Calculated properties

A neutral C vacancy (site 4 of 6) in Al4HfZr2C6 [R3m] (52-atom cell) was studied in r2SCAN meta-GGA, where its average nearest-neighbor outward relaxation at the defect site equals 0.077 Å and its maximum change in position of a host atom equals 0.079 Å.
Within r2SCAN meta-GGA, neutral Nb<sub>Ta</sub> (next to 6 P) in Ta<sub>3</sub>Nb<sub>3</sub>As<sub>2</sub>P<sub>4</sub> [#44] (48 atoms per supercell) is found to have an average nearest-neighbor outward relaxation at the defect site of 0.004 Å and a maximum change in position of a host atom of 0.006 Å.
A neutral Hf-on-Pb antisite in Sc2PbHfO6 [R3] (40-atom cell) was studied in HSE06 hybrid DFT, where its average nearest-neighbor outward relaxation at the defect site equals -0.281 Å and its maximum change in position of a host atom equals 0.394 Å.
Within r2SCAN meta-GGA, neutral V<sub>Pt</sub> in Pt<sub>2</sub>PdAu<sub>9</sub> intermetallic [#123] (24 atoms per supercell) is found to have an average nearest-neighbor outward relaxation at the defect site of -0.028 Å and a maximum change in position of a host atom of 0.049 Å.
A neutral Pt vacancy in ZrPtGa [P63/mmc] (36-atom cell) was studied in r2SCAN meta-GGA, where its average nearest-neighbor outward relaxation at the defect site equals -0.001 Å and its maximum change in position of a host atom equals 0.271 Å.
Within r2SCAN meta-GGA, neutral V<sub>Mg</sub> in Mg<sub>3</sub>Y<sub>3</sub>IrAgCu [#143] (27 atoms per supercell) is found to have an average nearest-neighbor outward relaxation at the defect site of -0.005 Å and a maximum change in position of a host atom of 0.182 Å.
Within r2SCAN meta-GGA, neutral V<sub>Te</sub> (next to 2 Cd and 2 Mg) in magnesium cadmium mercury telluride (Mg<sub>2</sub>Cd<sub>2</sub>HgTe<sub>5</sub>) [#5] (30 atoms per supercell) is found to have an average nearest-neighbor outward relaxation at the defect site of -0.162 Å and a maximum change in position of a host atom of 0.904 Å.
A neutral N vacancy (site 2 of 3) in In3Al2N5 [I-4m2] (50-atom cell) was studied in r2SCAN meta-GGA, where its average nearest-neighbor outward relaxation at the defect site equals 0.033 Å and its maximum change in position of a host atom equals 0.281 Å.
Neutral V<sub>Se</sub> (next to 4 Mo) in molybdenum silver selenide (Mo<sub>6</sub>AgSe<sub>8</sub>) [#148] (30 atoms per supercell) was studied in r2SCAN meta-GGA, where its average nearest-neighbor outward relaxation at the defect site equals -0.004 Å and its maximum change in position of a host atom equals 2.725 Å.
Within r2SCAN meta-GGA, a neutral Pd vacancy (4-fold site) in La2Pd4P3 [C2] (36-atom cell) is found to have an average nearest-neighbor outward relaxation at the defect site of 0.022 Å and a maximum change in position of a host atom of 0.073 Å.
Neutral V<sub>Ga</sub> (next to 3 Pd, 2 Rh and 6 Ti) in Ti<sub>2</sub>RhPdGa<sub>2</sub> intermetallic [#187] (36 atoms per supercell) was studied in r2SCAN meta-GGA, where its average nearest-neighbor outward relaxation at the defect site equals -0.144 Å and its maximum change in position of a host atom equals 0.649 Å.
A neutral P-on-Cu antisite in Eu3Cu2Zn2P4 [P-3m1] (33-atom cell) was studied in DFT (PBEsol), where its average nearest-neighbor outward relaxation at the defect site equals 0.155 Å and its maximum change in position of a host atom equals 0.155 Å.
Neutral V<sub>Cl</sub> in tetragonal BiOCl (24 atoms per supercell) was studied in r2SCAN+D3(BJ), where its average nearest-neighbor outward relaxation at the defect site equals -0.014 Å and its maximum change in position of a host atom equals 0.075 Å.
Within r2SCAN meta-GGA, a neutral V vacancy in CaV2Ga4 [I4/mmm] (28-atom cell) (remark: doubtful) is found to have an average nearest-neighbor outward relaxation at the defect site of -0.013 Å and a maximum change in position of a host atom of 0.071 Å.
A neutral P vacancy (site 1 of 3) in Ga5AlN3P3 [Cm] (36-atom cell) was studied in r2SCAN meta-GGA, where its average nearest-neighbor outward relaxation at the defect site equals -0.244 Å and its maximum change in position of a host atom equals 0.504 Å.
Neutral antisite vanadium on the Mo sublattice in molybdenum vanadium selenide (MoVSe<sub>4</sub>) [#187] (24 atoms per supercell) was studied in rVV10, where its average nearest-neighbor outward relaxation at the defect site equals -0.049 Å and its maximum change in position of a host atom equals 0.049 Å.